Simulation summary

formula	space group	system	functional	remark	result
CdHgTe2 (cadmium mercury telluride)	P3m1, #156	Al_Cd (site 3 of 3), substituted fraction x = 1/9	optB88-vdW	-	calculated energy gap between occupied and unoccupied states 0.000 eV
Ba2Nb5O9 (barium niobium oxide)	P4/mmm, #123	Pb_Nb (5-fold site), substituted fraction x = 1/10	r²SCAN	-	a 4.262 Å; lattice constant c 12.42 Å; ⟨d⟩ from the doped site to its 5 NNs 2.335 Å; relative variation of the volume per atom 5.479 %
ZrSi3O8	Cmmm, #65	-	r²SCAN	-	a 6.005 Å; unit-cell edge length b 6.299 Å; lattice constant c 5.723 Å
AuAlS2 (gold aluminum sulfide)	P2/c, #13	(110) facet, t_film = 9.4 Å	HISS	-	E_vac − E_CBM 4.69 eV
HfGeO4 (100)	P-42_1m, #113	t_film = 4.6 Å	HSE	-	calculated min. direct gap 4.579 eV
Sc3Ir2CoSn3	P-62m	Ti substituting for Sc, 1 in 9	r²SCAN	-	electronic DOS in a window of about ±0.4 eV centered on the Fermi energy 0.327 states/eV per atom; spin polarisation in the vicinity of the Fermi level -11.88 %; total spin moment per cell 1.787 Bohr magnetons; maximum local spin moment 0.826 Bohr magnetons
BaPtTe (barium platinum telluride)	P6_3/mmc, #194	O_i (q = 0), cell size N_atoms = 24	r²SCAN	-	greatest distance moved by any host atom 0.274 Å
ScRuRh2B (scandium ruthenium rhodium boride)	P4/mmm, #123	V_Ru (q = 0), cell size N_atoms = 30	r²SCAN	-	average nearest-neighbor outward relaxation at the defect site -0.444 Å; greatest distance moved by any host atom 0.444 Å
YbNi2As2 (ytterbium nickel arsenide)	Fmmm, #69	-	GGA-PBEsol	doubtful: it relaxed to a cell whose proportions differ from the given one's by over 8%	electronic DOS in a window of about ±0.4 eV centered on the Fermi energy 2.155 states/eV per atom; VRH shear modulus G 47.96 GPa; Hill Young's modulus E_H 126.1 GPa; Poisson's ratio (Voigt–Reuss–Hill average) 0.315; polycrystalline longitudinal sound velocity 4.343 km s⁻¹; shear sound speed (polycrystalline) 2.256 km s⁻¹
W-Rh compound WRh3	P6_3/mmc, #194	(10-11) facet, t_film = 9.6 Å	r²SCAN+SOC	doubtful: it includes the strain energy of another functional's geometry	surface energy per unit area 3.06 J/m²
Rb3NaMo2O8	P-3m1	Ta substituting for Mo, 1 in 6	r²SCAN	-	total spin moment per cell 1 Bohr magnetons; maximum local spin moment 0.397 Bohr magnetons
Nb-Pt compound NbPt2	Immm, #71	-	GGA-PBEsol	-	electronic DOS in a window of about ±0.4 eV centered on the Fermi energy 0.554 states/eV per atom
LaNiGe2	Cmcm	(001) surface, 8.4 Å film	r²SCAN+rVV10	-	electronic DOS in a window of about ±0.2 eV centered on the Fermi energy 0.511 states/eV per atom
Sr3NbAl2O9 (strontium niobium aluminum oxide)	P-3m1, #164	-	optB86b-vdW	-	electronic DOS in a window of about ±0.4 eV centered on the Fermi energy 0.350 states/eV per atom
Ge2Si	P-3m1, #164	-	OFR2	-	calculated maximum gap around the Fermi energy 0.551 eV; calculated energy gap between occupied and unoccupied states 0.551 eV
Ag3KCl5F	Amm2, #38	-	PET-MAD-S 1.6 (machine-learned potential)	-	cell volume per atom 24.5 Å³ per atom
Zr3PtCu2Al3	P-62m	-	HSE	-	calculated E_g 0.00 eV
Sc10In3Te3	P-62m	neutral Sc vacancy (next to 3 In, 10 Sc and 2 Te), 32-atom cell, from the pure elements	GGA-PBEsol	-	formation energy 2.53 eV
ScPdP (scandium palladium phosphide)	Pnma, #62	(001) facet, t_film = 14.9 Å	LDA	doubtful: it includes the strain energy of another functional's geometry	surface energy per unit area 2.22 J/m²
RuI3	P63/mcm	Co substituting for Ru, 1 in 6	rVV10	-	electronic DOS in a window of about ±0.4 eV centered on the Fermi energy 0.830 states/eV per atom; spin polarisation in the vicinity of the Fermi level -6.43 %; total spin moment per cell 0.773 Bohr magnetons; maximum local spin moment 0.447 Bohr magnetons
Sr2In2Al	C2/m	-	OFR2	doubtful: it includes the strain energy of another functional's geometry	E_form -0.47 eV/atom
Y2Cu2GeSn	P3m1, #156	V_Cu (q = 0) (7-fold site), 24-atom simulation cell, with respect to the elemental phases	SevenNet-l3i5 (machine-learned potential)	-	formation energy 0.65 eV
CdZnO2	Pna21	Ag substituting for Cd, 1 in 8	GGA-PBEsol	-	total spin moment per cell 1 Bohr magnetons; maximum local spin moment 0.274 Bohr magnetons
A15 IrV3	-	-	GGA-PBEsol	-	electronic DOS in a window of about ±0.4 eV centered on the Fermi energy 0.827 states/eV per atom
Zr-Pd-Ag compound ZrPdAg	P6_3/mmc, #194	Ag_Pd (q = 0), cell size N_atoms = 36	GGA-PBEsol	-	electronic DOS in a window of about ±0.4 eV centered on the Fermi energy 0.692 states/eV per atom
Nb-Ir-Ga-Bi compound Nb2Ir2GaBi	Fdd2, #43	Ru_Ir, substituted fraction x = 1/8	HSE	-	calculated maximum gap around the Fermi energy 0.914 eV; calculated energy gap between occupied and unoccupied states 0.000 eV
Ca5As4P4	C2/m	-	LAK	-	calculated maximum gap around the Fermi energy 1.520 eV; calculated energy gap between occupied and unoccupied states 1.520 eV
GeSeTe	C2/m, #12	two-dimensional structure, 1L	HSE06+D3(BJ)	-	electronic DOS in a window of about ±0.2 eV centered on the Fermi energy 0.346 states/eV per atom
Zr4In2N (zirconium indium nitride)	I4_1/amd, #141	-	GGA-PBEsol	-	lowest ω_opt(Γ) (< 0 if imaginary) 57.53 cm^-1
Mg-In-Ga compound Mg12In3Ga	P4/mmm, #123	Zn_Mg (site 4 of 5), substituted fraction x = 1/48	optB88-vdW	doubtful: it includes the strain energy of another functional's geometry	substitution energy 0.10 eV
Ru-Co-Ni compound Ru3CoNi2	Cm, #8	(010) facet, t_film = 6.5 Å	r²SCAN	doubtful	net magnetic moment μ 0.63 μB/atom
V-Ni compound VNi3	P6_3/mmc, #194	(10-10) facet, t_film = 8.5 Å	LDA	doubtful: it includes the strain energy of another functional's geometry	surface energy per unit area 2.79 J/m²